formula & symmetry & system & functional & remark & result \\
\hline
Hf6Sn2Zn & P-62m & - & MS1 & - & near-Fermi-level density of states (DOS, window half-width ≈ 0.2 eV) 0.793 states/eV per atom \\
AgLaMgSi2 & I-4m2 & (100)-oriented surface, 8.5 Å thick & PBEsol+D3 & - & near-Fermi-level density of states (DOS, window half-width ≈ 0.2 eV) 0.601 states/eV per atom \\
N2SbU2 & I4/mmm & - & r²SCAN & - & near-Fermi-level density of states (DOS, window half-width ≈ 0.2 eV) 0.811 states/eV per atom; spin polarisation near the Fermi level 99.18 %; maximum atom-resolved spin moment 1.608 μ_B \\
Co3Fe2Ni4 & C2/m & (001)-oriented surface, 10.5 Å thick & GGA-PBEsol & - & near-Fermi-level density of states (DOS, window half-width ≈ 0.2 eV) 1.100 states/eV per atom; spin polarisation near the Fermi level -70.48 %; maximum atom-resolved spin moment 2.942 μ_B \\
Hf3Te & I-4 & (100)-oriented surface, 11.1 Å thick & GGA-PBEsol & - & near-Fermi-level density of states (DOS, window half-width ≈ 0.2 eV) 0.916 states/eV per atom \\
CaNiO3 & R-3c & - & BEEF-vdW & - & near-Fermi-level density of states (DOS, window half-width ≈ 0.2 eV) 0.523 states/eV per atom \\
Mo5V4 & C2/m & (110)-oriented surface, 14.9 Å thick & GGA-PBEsol & - & near-Fermi-level density of states (DOS, window half-width ≈ 0.2 eV) 0.821 states/eV per atom \\
ZrAuAl2 & - & (001) film, about 13 Å thick (on the ordered crystal's own axes), with Sn for the outermost Al & TM & - & near-Fermi-level density of states (DOS, window half-width ≈ 0.2 eV) 0.554 states/eV per atom \\
FePd8 & I4/mmm & (110)-oriented surface, 11.6 Å thick & HSE & - & near-Fermi-level density of states (DOS, window half-width ≈ 0.2 eV) 0.447 states/eV per atom; spin polarisation near the Fermi level -52.30 %; maximum atom-resolved spin moment 3.880 μ_B \\
Al2Ti & Pmmn & (010)-oriented surface, 3.7 Å thick & LDA & - & near-Fermi-level density of states (DOS, window half-width ≈ 0.2 eV) 1.186 states/eV per atom \\
Ba3Mg2Zn & P4/mmm & - & r2SCAN+SOC & - & near-Fermi-level density of states (DOS, window half-width ≈ 0.2 eV) 0.826 states/eV per atom \\
Ag2SrZn2 & P4/nmm & - & HSE & - & near-Fermi-level density of states (DOS, window half-width ≈ 0.2 eV) 0.418 states/eV per atom \\
B2CaIr2 & - & (010) slab, thickness: approx. 9 Å & EV93 & - & near-Fermi-level density of states (DOS, window half-width ≈ 0.2 eV) 0.390 states/eV per atom \\
SbSc2 & P4/nmm & (101)-oriented surface, 3.7 Å thick & HISS+SOC & - & near-Fermi-level density of states (DOS, window half-width ≈ 0.2 eV) 0.889 states/eV per atom \\
Cu2In2Sb & C2/m & (100)-oriented surface, 17.2 Å thick & optB86b-vdW & - & near-Fermi-level density of states (DOS, window half-width ≈ 0.2 eV) 0.386 states/eV per atom \\
Ag6Au2Mn & C2/m & - & HSE & - & near-Fermi-level density of states (DOS, window half-width ≈ 0.2 eV) 0.254 states/eV per atom; maximum atom-resolved spin moment 4.584 μ_B \\
PtRh4 & I4/m & (001)-oriented surface, 7.6 Å thick & HSE & - & near-Fermi-level density of states (DOS, window half-width ≈ 0.2 eV) 1.225 states/eV per atom \\
Ag8Sn3 & C2/m & (100)-oriented surface, 13.6 Å thick & HISS & - & near-Fermi-level density of states (DOS, window half-width ≈ 0.2 eV) 0.249 states/eV per atom \\
Fe2Al & P-3m1 & (0001) surface, 5.1 Å film & HSE & - & near-Fermi-level density of states (DOS, window half-width ≈ 0.2 eV) 0.231 states/eV per atom; spin polarisation near the Fermi level -20.75 %; maximum atom-resolved spin moment 2.938 μ_B \\
AgGa2Sc2 & P4/mbm & (100)-oriented surface, 10.1 Å thick & GGA-PBEsol & - & near-Fermi-level density of states (DOS, window half-width ≈ 0.2 eV) 0.921 states/eV per atom \\
AuPt & Cmmm & (100)-oriented surface, 8.3 Å thick & r2SCAN+SOC & doubtful & near-Fermi-level density of states (DOS, window half-width ≈ 0.2 eV) 0.862 states/eV per atom \\
Ni2CuIn2 & P-3m1 & (10-10) surface, 10.7 Å film & LDA & - & near-Fermi-level density of states (DOS, window half-width ≈ 0.2 eV) 0.560 states/eV per atom \\
MgRh2Zn2 & P4/mbm & (100) surface, 13.8 Å film & LDA & - & near-Fermi-level density of states (DOS, window half-width ≈ 0.2 eV) 0.465 states/eV per atom \\
Nb2Ru3Al & P4/mmm & - & r2SCAN+SOC & - & near-Fermi-level density of states (DOS, window half-width ≈ 0.2 eV) 0.765 states/eV per atom \\
Ge2LaNi & Pnma & (001)-oriented surface, 10.5 Å thick & HSE & - & near-Fermi-level density of states (DOS, window half-width ≈ 0.2 eV) 0.446 states/eV per atom \\
GaNiV & P63/mmc & (11-20)-oriented surface, 8.2 Å thick & HSEsol+SOC & - & near-Fermi-level density of states (DOS, window half-width ≈ 0.2 eV) 0.407 states/eV per atom \\
GeMnTe3 & R-3 & 2D sheet, 2-layer-thick film & HSE & - & near-Fermi-level density of states (DOS, window half-width ≈ 0.2 eV) 0.364 states/eV per atom; spin polarisation near the Fermi level 99.94 %; maximum atom-resolved spin moment 4.467 μ_B \\
La8PtAu2 & C2/m & (110) surface, 15.0 Å film & GGA-PBEsol & - & near-Fermi-level density of states (DOS, window half-width ≈ 0.2 eV) 1.248 states/eV per atom \\
MoSe4Sn & Cm & 2D sheet, 2-layer-thick film & rVV10 & - & near-Fermi-level density of states (DOS, window half-width ≈ 0.2 eV) 0.432 states/eV per atom \\
As2BaIr & - & (001) slab, roughly 11 angstroms thick, using the ordered phase's crystallographic axes & HSE & - & near-Fermi-level density of states (DOS, window half-width ≈ 0.2 eV) 0.370 states/eV per atom \\
CuNb2Zn3 & P63/mmc & (10-10)-oriented surface, 8.7 Å thick & GGA-PBEsol & - & near-Fermi-level density of states (DOS, window half-width ≈ 0.2 eV) 0.622 states/eV per atom \\
BiSc3Te2 & Immm & (001)-oriented surface, 18.6 Å thick & r2SCAN+SOC & - & near-Fermi-level density of states (DOS, window half-width ≈ 0.2 eV) 0.765 states/eV per atom \\